Computed values

zinc-blende AlAs in F-43m, +2.25% uniaxial strain along [111], other dimensions held | PBE | E(ε) − E(0) 4.914 meV per atom | axial stress under uniaxial loading (tensile positive) 2.934 GPa
In in I4/mmm, -2.4% uniaxial strain along [100] | r2SCAN (remark: doubtful: the k-mesh, or the interpolation on it, may be too coarse) | E(ε) − E(0) 0.146 meV per atom | axial stress under uniaxial loading (tensile positive) -0.417 GPa
zinc-blende ZnS in F-43m, -0.5% [111] uniaxial strain | PBE+D3(BJ) | E(ε) − E(0) 0.199 meV per atom | axial stress under uniaxial loading (tensile positive) -0.586 GPa
ordered Ge0.5Si0.5C in R3m, (0001) in-plane biaxial strain of +3%, no out-of-plane cell relaxation | PBEsol | E(ε) − E(0) 29.67 meV per atom | average in-plane normal stress (+ tensile, − compressive) 13.02 GPa
zinc-blende AlP in F-43m, (110) in-plane biaxial strain of +1.6%, no out-of-plane cell relaxation | r2SCAN+D3(BJ) | E(ε) − E(0) 7.052 meV per atom | average in-plane normal stress (+ tensile, − compressive) 3.391 GPa
2H-Si0.5Ge0.5, biaxially strained by -0.8% in the (0001) plane | Tersoff (force field) | E(ε) − E(0) 1.735 meV per atom | average in-plane normal stress (+ tensile, − compressive) -1.651 GPa
fluorite-type SrCl2 in Fm-3m, (110) in-plane biaxial strain of +1%, no out-of-plane cell relaxation | PBE+D3(BJ) | E(ε) − E(0) 1.453 meV per atom | average in-plane normal stress (+ tensile, − compressive) 0.786 GPa
hexagonal Li3P in P63/mmc, +2% biaxial strain in the (11-20) plane, other dimensions held | PET-MAD-S 1.6+D3(BJ) (machine-learned potential) | E(ε) − E(0) 3.923 meV per atom | average in-plane normal stress (+ tensile, − compressive) 2.115 GPa
MgO, biaxially strained by +1.2% in the (001) plane | r2SCAN+D3(BJ) | E(ε) − E(0) 3.521 meV per atom | average in-plane normal stress (+ tensile, − compressive) 4.242 GPa
breithauptite (NiSb) in P63/mmc, -3% [0001] uniaxial strain | SevenNet-l3i5 (machine-learned potential) | E(ε) − E(0) 6.178 meV per atom | axial stress under uniaxial loading (tensile positive) -3.825 GPa
cubic TaKO3, biaxially strained by -1.2% in the (001) plane | PBE | E(ε) − E(0) 5.806 meV per atom | average in-plane normal stress (+ tensile, − compressive) -6.133 GPa
GeSi3 in P-4m2, +4.5% shear strain between [110] and [001] | LDA | E(ε) − E(0) 9.508 meV per atom | shearing stress (τ) 3.254 GPa
Li3Sb in Fm-3m, -1.5% [111] uniaxial strain | PBEsol+D3(BJ) | E(ε) − E(0) 1.412 meV per atom | axial stress under uniaxial loading (tensile positive) -1.901 GPa
Cu2O in Pn-3m, biaxially strained by +1% in the (001) plane | PBEsol | E(ε) − E(0) 0.312 meV per atom | average in-plane normal stress (+ tensile, − compressive) 0.424 GPa
Si2CSn in Fmm2, -1% [001] uniaxial strain | LAK | E(ε) − E(0) 1.040 meV per atom | axial stress under uniaxial loading (tensile positive) -1.617 GPa
ringwoodite (Mg2SiO4), +1.6% [001] uniaxial strain | rigid-ion Morse (force field) | E(ε) − E(0) 1.662 meV per atom | axial stress under uniaxial loading (tensile positive) 3.386 GPa
C in R-3m, biaxially strained by -3% in the (0001) plane | LDA | E(ε) − E(0) 68.38 meV per atom | average in-plane normal stress (+ tensile, − compressive) -44.21 GPa
gahnite (Al2ZnO4), +2.4% uniaxial deformation along [001], cell otherwise fixed | rigid-ion Morse (force field) | E(ε) − E(0) 4.737 meV per atom | axial stress under uniaxial loading (tensile positive) 6.657 GPa
ordered Si0.5Ge0.25Sn0.25 in P-4m2, biaxially strained by -2% in the (001) plane | LDA | E(ε) − E(0) 7.866 meV per atom | average in-plane normal stress (+ tensile, − compressive) -2.732 GPa
α-AlLiO2 in R-3m, (11-20) in-plane biaxial strain of +1.6%, no out-of-plane cell relaxation | PBE | E(ε) − E(0) 4.395 meV per atom | average in-plane normal stress (+ tensile, − compressive) 5.135 GPa
Al2InP2As in I-4m2, biaxially strained by -1.5% in the (001) plane | PBEsol+D3 | E(ε) − E(0) 3.431 meV per atom | average in-plane normal stress (+ tensile, − compressive) -1.644 GPa
Nb, -1% [110] uniaxial strain | GFN1-xTB (tight binding) | E(ε) − E(0) 0.395 meV per atom | axial stress under uniaxial loading (tensile positive) -1.008 GPa
wurtzite SiC, (0001) in-plane biaxial strain of +3%, no out-of-plane cell relaxation | PBE | E(ε) − E(0) 31.50 meV per atom | average in-plane normal stress (+ tensile, − compressive) 15.57 GPa
BeTe in F-43m, biaxially strained by +3.6% in the (110) plane | PBEsol | E(ε) − E(0) 22.10 meV per atom | average in-plane normal stress (+ tensile, − compressive) 4.426 GPa
antifluorite Be2C, +1.6% uniaxial deformation along [111], cell otherwise fixed | optB86b-vdW | E(ε) − E(0) 2.397 meV per atom | axial stress under uniaxial loading (tensile positive) 6.948 GPa
c-BN, -3% uniaxial deformation along [110], cell otherwise fixed | r2SCAN | E(ε) − E(0) 17.53 meV per atom | axial stress under uniaxial loading (tensile positive) -32.07 GPa
β-AlLi in Fd-3m, +3% uniaxial deformation along [111], cell otherwise fixed | PET-OMat-S (machine-learned potential) | E(ε) − E(0) 4.972 meV per atom | axial stress under uniaxial loading (tensile positive) 3.148 GPa
CsCl-type RuSc, biaxially strained by -1% in the (001) plane | PET-MAD-S 1.6 (machine-learned potential) | E(ε) − E(0) 2.432 meV per atom | average in-plane normal stress (+ tensile, − compressive) -2.549 GPa
ordered Sc0.5Al0.5N in P-4m2, biaxially strained by +1% in the (001) plane | PET-OMAD-S (machine-learned potential) | E(ε) − E(0) 1.416 meV per atom | average in-plane normal stress (+ tensile, − compressive) 1.777 GPa
rock-salt SrTe in Fm-3m, biaxially strained by +1.2% in the (111) plane | LDA | E(ε) − E(0) 1.436 meV per atom | average in-plane normal stress (+ tensile, − compressive) 0.710 GPa
GaAs, +1.2% [110] uniaxial strain | rSCAN | E(ε) − E(0) 1.221 meV per atom | axial stress under uniaxial loading (tensile positive) 1.429 GPa
NaCl-type SnAs, +2% uniaxial deformation along [001], cell otherwise fixed | SevenNet-0 (machine-learned potential) | E(ε) − E(0) 3.755 meV per atom | axial stress under uniaxial loading (tensile positive) 2.366 GPa